First-principles data

formula; method; remark; standard deviation over sites of the Fermi level, counted upwards from the conduction band minimum, at which the ion takes two electrons and parts into a neutral O vacancy and a distant ion (charge +1) [eV]
Cl_O defect in a-In-Ga-O (In/Ga = 1/1); r²SCAN; "a learned potential made the glass; not checked against measurements; the sites that gave a value needn't be typical"; 0.34
substitutional F at the O site in amorphous Ga2O3; HISS; "a learned potential made the glass; not checked against measurements"; 0.20